Computed values

crystal  symmetry  case  theory  remark  result
substitutional Al on the Si site near the interface of Si3N4 on the polar faces of Al0.25Ga0.75N  -  2.6 Å into the amorphous Si3N4 from interface 1, the metal face, (0001), of Al0.25Ga0.75N against Si3N4, at a site bonded to 4 N  TASK  one site in one model; one charge is only metastable; the glass itself may hold the carrier; involves a charge at which the stack's own anions bond to each other; the defect moves or rebonds away from this site; not converged with the cell's size; the same calculation in HSE06 missed its lab check  thermodynamic charge transition level ε(+2/+1) referenced to the Al0.25Ga0.75N valence band maximum 0.65 eV; thermodynamic charge transition level ε(+1/0) referenced to the Al0.25Ga0.75N valence band maximum 0.38 eV; thermodynamic charge transition level ε(+1/-1) referenced to the Al0.25Ga0.75N valence band maximum 0.43 eV
bilayer of GaSe-type GaInS2 (S-In-Ga-S from the bottom) on GaSe-type GaInS2 (S-Ga-In-S from the bottom) sliding from AbbA BccB to AbbA CaaC stacking  -  sites lettered from the bottom, anions in capitals  optB86b-vdW  not checked against measurements; this method probably binds layers somewhat too strongly  Eb 19.23 meV/Å²; activation energy for interlayer sliding 15.08 meV per unit cell; sliding barrier per area ΔE/A 1.256 meV/Å²
Ga at the As site near the GaAs(110) interface with HfO2 on top  -  1.1 Å into the GaAs from interface 1, the upper (110) face of GaAs against HfO2, at a site bonded to 3 Ga + 1 Hf  HISS  one site in one model; not converged with the cell's size; the same calculation in HSE06 missed its lab check  effective U for charge state 0 1.30 eV; effective U for charge state -1 0.12 eV
extra O atom at an interstitial site near the amorphous ZrO2/amorphous Al2O3 interface  -  0.9 Å into the amorphous Al2O3 from interface 1, bonded to 2 Al + 1 Zr at charge +2, bonded to 3 Al at charge -2  hybrid DFT (HSE06)  one site in one model; shallow levels aren't counted; the defect moves or rebonds away from this site; its depth differs with its charge  stable charge state q at EF = EV (amorphous ZrO2) 2 e; stable defect charge for the Fermi level at the bottom of the conduction band of amorphous ZrO2 -2 e
ZnTe:Al (F-43m, N_Al = 5.6×10²⁰ cm⁻³, 3.12% of Zn sites)  -  periodic array of neutral dopants, at the undoped r2SCAN+rVV10 lattice, no spin-orbit coupling  TASK on r2SCAN geometries  the same calculation in HSE06 missed its lab check; the sampled k-points may miss some valleys  EF − EV 3.077 eV; upward shift of the absorption onset energy 0.492 eV; m*e,opt 0.275 m0; Drude plasma frequency 1.67 eV
Ir(C2H4)* on Al/Ir-terminated IrAl(110) precovered with 5.9 AlCl/nm²  -  1.02 nm² cell  rev-vdW-DF2  -  nearest-neighbour Ir_ads–Al_surf distance 2.54 Å; shortest bond from adsorbate Ir to surface Ir 3.00 Å; iridium–carbon bond length in the adsorbate 2.14 Å; maximum C–H bond distance in the adsorbate 1.10 Å; internal C-C bond length of the adsorbate 1.44 Å
Os-Al compound OsAl  Pm-3m  randomly placed Os atoms on Al sites, 6.1 per 100 lattice sites, or 12% of the Al sites, begun with parallel moments  LDA on PBEsol geometries  relaxed without spin  mean absolute local magnetic moment 0.01 μ_B; largest local magnetic moment magnitude 0.70 μ_B
β-Ga2O3  C2/m  interstitial H next to interstitial O, net spin 1 μB at charge +2 and 0 μB at charge +1  DFT (r2SCAN)  the pair isn't bound at some charges  mass-weighted lattice relaxation ΔQ between the +2 and +1 charge states 3.00 amu^½ Å; largest atomic displacement between the +2 and +1 charge states 0.32 Å
otherwise H-covered Si(110)  -  band of the Si-H stretch of SiH3 bonded to Si (the higher in wavenumber of 2 such; one mode per cell) at the reacting site after the step SiH3CH3(g) → SiH3* + CH3* (at two bonded surface atoms (bare Si and bare Si)), 1.3 nm² cell  DFT-PBEsol  the product may have lower forms  d_avg of the bonds involved in the stretching mode 1.496 Å
Si3N4 on polar GaN surfaces  -  N dangling bond (backed by two Si and one Ga) (charge 0; spin moment 1 μB; 1.3 Å into the amorphous Si3N4 from the interface at the Ga face (0001) of GaN; nearest its centre are N at 0.0 Å, Si at 1.7 Å and Si at 1.8 Å) in a stack  PBEsol on HSE06 geometries  atoms' shifts narrowly missed their lab check; one small model of the interface; the carrier is trapped on other atoms nearby  N 1s ΔBE due to the defect (initial state, single atom, r = 3.2 Å from the defect centre) -0.04 eV; Ga 2p ΔBE due to the defect (initial state, single atom, r = 3.2 Å from the defect centre) -0.14 eV; Si 2p ΔBE due to the defect (initial state, single atom, r = 3.6 Å from the defect centre) -0.32 eV; N 1s ΔBE due to the defect (initial state, single atom, r = 3.6 Å from the defect centre) -0.16 eV
zinc-blende AsGa  -  platinum dopant on a gallium site, charge -2, spin 1/2, about Cs symmetry, nucleus: Pt with 4 As at 2.41 to 2.42 Å, part of the defect and with the most spin  hybrid DFT (HSE06)  transition-metal guests' couplings missed their lab check; much of the isotropic part may be the PAW potential's error; the orbital term is left out, and may be large  ¹⁹⁵Pt hyperfine A-tensor eigenvalue closest to zero 308 MHz; ¹⁹⁵Pt hyperfine A-tensor eigenvalue of intermediate magnitude -331 MHz; ¹⁹⁵Pt hyperfine A-tensor eigenvalue of greatest magnitude -481 MHz; core-polarization contribution to the isotropic ¹⁹⁵Pt hyperfine coupling -607 MHz
hexagonal ZnO (P63mc) with V substituting for 2.78% of the Zn atoms (1.2×10²¹ cm⁻³)  -  periodic array of neutral dopants, at the undoped r2SCAN lattice, no spin-orbit coupling  TASK on r2SCAN geometries  the same calculation in HSE06 missed its lab check  optical bandgap increase with EF raised rigidly in the undoped host bands to give the same electron count 1.281 eV; optical mass for the same number of electrons added to the frozen bands of the undoped host 0.460 m0; unscreened plasma frequency ħω_p (rigid-band model of the undoped host, same electron density) 1.88 eV
θ-TaN(0001), with a full layer of NH in the places of the next N  -  band of the N-H stretch of NH bonded to three Ta (12 modes per cell), 0.9 nm² cell  r2SCAN+rVV10  an idealized termination  d_avg of the bonds involved in the stretching mode 1.013 Å; k∥ (Cartesian, interatomic, along the bond) 42.0 eV/Å²
α-cristobalite SiO2(101) with 4.9 single silanols per nm²  -  band of the O-H stretch of weakly hydrogen-bonded OH bonded to Si (the lower in wavenumber of 2 such; one mode per cell) at the reacting site before the step O-SiMe3* + SiCl4 → O-SiCl3* + SiMe3Cl (earlier: SiMe3(NMe2) binds at O-H and loses NMe2 as HNMe2), 1.6 nm² cell  HSE06-D3(BJ)  not checked against measurements  integrated IR absorption intensity per cell, polarised along the surface normal 21 km/mol
ordered Mg0.125Zn0.875Se  F-43m  platinum interstitial, an ordered alloy  hybrid DFT (HSE06)  a lower state may be missing; a charge may not be stable; this method missed its lab check  q_max (stable charge states) 2 e
Pd substituting for one Mo atom at a depth of 3.0 Å in Mo(100)  -  -  RPBE on rescaled rev-vdW-DF2 geometries  the same calculation in rev-vdW-DF2 missed its lab check on pure metals  energy to replace one molybdenum atom with palladium using the elemental solids as reservoirs 0.95 eV; segregation energy E_seg with respect to the same type of site at a depth of 4.6 Å (negative if this site is favoured) 0.11 eV
SnF4(001) surface  -  reaction SnI3* + F* → Sn vacancy + SnFI3(g) at a top Sn atom (originally bonded to 6 F), 1.65 nm² cell  RPBE//r2SCAN+rVV10  not checked against measurements; a state may be metastable  E_des of the etch product -0.06 eV
Ru-Al compound Ru2Al3  I4/mmm  calcium diffusion via vacancies, on Ru's site, paired with a vacancy of Ru  DFT (r2SCAN)  this method missed its lab check  Q at fixed vacancy concentration 2.33 eV
amorphous phase of In-Ga-Zn-O with 1:1:2 cation stoichiometry  -  In atom (bonded to 5 O; 3.97 Å from the defect) at an O vacancy holding one H (charge -1; as H on metal; the missing O was bonded to 1 In, 1 Ga and 2 Zn; nearest metals In at 2.0 Å, Zn at 2.0 Å, Zn at 2.1 Å, Ga at 2.2 Å and Zn at 3.4 Å)  HSE06 on r2SCAN geometries  such values missed their lab check, which had only other elements; a learned potential made the glass; metals trap two of the electrons, and in HSE06 such forms are almost never as stable as charge +1; the sign means little, as η is near 1  ¹¹⁵In NQCC (C_Q) 170 MHz
bimolecular gas-phase exchange SiH3OCH3 + AlH3 → SiH4 + AlH2(CH3O)  -  -  PW6B95-D3(BJ)//ωB97X-D3(BJ)  not checked against measurements  enthalpic barrier at 298 K from infinitely separated reactants along the singlet reaction path -53.5 kJ mol⁻¹
hafnon (HfO4Si)  -  defect pair of an yttrium dopant on a hafnium site and the oxygen vacancy, in its lowest form at each charge  hybrid DFT (HSE06)  not checked against measurements  formation enthalpy change ΔHf of the defect (q = +1, EF = E_VBM) at -1.5% hydrostatic volumetric strain 169 meV; formation enthalpy change ΔHf of the defect (q = +1, EF = E_VBM) at +1.5% hydrostatic volumetric strain -182 meV; formation enthalpy change of the defect in charge state +1 with -2% equibiaxial strain in the (001) plane, Fermi energy at the valence-band edge 221 meV; formation enthalpy change of the defect in charge state +1 with +2% equibiaxial strain in the (001) plane, Fermi energy at the valence-band edge -263 meV; formation energy at -1% strain under [100] uniaxial stress relative to the unstrained crystal, charge state +1, energetically most favourable orientation, Fermi level at the valence band maximum 5 meV; formation energy at +1% strain under [100] uniaxial stress relative to the unstrained crystal, charge state +1, energetically most favourable orientation, Fermi level at the valence band maximum -124 meV
amorphous In-Ga mixed oxide with a molar In-to-Ga ratio of 3:1  -  O atom (bonded to 4 In; 2.70 Å from the defect) at interstitial H (charge -1; as a hydroxyl; nearest metals In at 2.6 Å, In at 2.6 Å, In at 2.9 Å, In at 3.2 Å and In at 3.5 Å)  LAK on r2SCAN geometries  such values missed their lab check; a learned potential made the glass; metals trap two of the electrons, and in HSE06 such forms are almost never as stable as charge +1  electric quadrupole coupling constant C_Q of the O-17 nucleus 2.58 MHz
a-Si:H with 10 at.% H (H12Si108 model)  -  one CH4 molecule, at one cell's bottleneck, in a ring of 10 Si atoms, centred 2.05 Å from the nearest atom of the undisturbed glass, closest contact H to Si 1.78 Å  r2SCAN+rVV10  not checked against measurements; a learned potential made the glass; bonds of the glass change; a lower path may be missing  activation energy of permeability (peak of the lowest-barrier path across the glass, gas-phase reference) 5.01 eV; overall diffusion barrier along the optimal minimum-energy path (MEP) through the glass, referenced to the lowest-energy site 5.17 eV; zero-point contribution to the permeation barrier 0.08 eV
gaseous S(OiPr)2  -  name: diisopropoxosulfur  PBE0-D3(BJ)//ωB97X-D3(BJ)  not checked against measurements  VIE 8.18 eV; IE_ad 7.50 eV; electron affinity (adiabatic) 0.22 eV; anion vertical electron detachment energy (VEDE) 2.52 eV